compound, space group, system, method, remark, result
B1 HfC, -, -, r2SCAN+rVV10, -, DOS within ~0.4 eV of EF 0.121 states/eV per atom
ordered Mg₀.₅Zn₀.₅, -, "thin (100)-oriented layer, about 8 Å thick ({11-20} on the underlying hexagonal axes), with In for the outermost Mg", AM05, -, workfunction 3.84 eV
SnCSi₄, P1, -, PBEsol, -, formation energy per atom 0.20 eV per atom
thortveitite-type In₂Si₂O₇, -, -, HSE06@PBE, -, calculated maximum gap around the Fermi energy 4.656 eV; calculated E_gap (HOMO-LUMO) 4.656 eV
VS₂, P3̄m1, "ultrathin sheet, 3 layers", LDA, -, workfunction 5.79 eV
ScInO₃(112̄0) slab, R3c, 8.0 Å film, SCAN, -, conduction band minimum below the vacuum level 3.88 eV
HfTa₂C₃, P2/m, "neutral V_C (site 3 of 4), 24-atom cell, from the pure elements", PBEsol, -, ΔEf 1.08 eV
TaW₂Mo₂(100) slab, C2/m, 19.4 Å film, PBEsol, -, DOS within ~0.2 eV of EF 0.613 states/eV per atom
HfZrGe₂O₈, P422, "neutral V_O, 24-atom cell", PBE, -, calculated maximum gap around the Fermi energy 2.585 eV; calculated E_gap (HOMO-LUMO) 2.585 eV
rock-salt InN, Fm-3m, "(001) surface, 11.6 Å film", rev-vdW-DF2, doubtful, DOS within ~0.2 eV of EF 0.075 states/eV per atom
WVS₄, Pmmn, "ultrathin sheet, 1 layer", r2SCAN, -, workfunction 5.96 eV
Li₄AlTaO₆(010) slab, Amm2, 10.3 Å film, HSE06@PBE, -, calculated electronic band gap 5.23 eV
PdNiGeSi(100) slab, Pmn2₁, 10.0 Å film, PBE, -, workfunction 4.58 eV
GaAl2N3, Imm2, "(010) surface, 18.7 Å film", BLYP, -, conduction band minimum below the vacuum level 2.98 eV
ordered Ti₀.₅Zr₀.₅N(110) slab, P4/mmm, 11.0 Å film, PBEsol, -, workfunction 2.55 eV
HfWFe₂, P4/mmm, -, RPBE, -, net spin moment 0.47 Bohr magnetons per atom